Within DFT-r2SCAN, the point defect Mn_i in α-Si3N4 in P31c is found to have a Bader charge on Mn for defect charge state q = -3 of -0.08 e.